| Crystal | Symmetry | Case | Method | Surface formation energy [J/m²] |
|---|---|---|---|---|
| LaFe2AlO6 | Imm2 | (1 0 0)-oriented surface, 8.4-Å-thick slab | HSE | 1.14 |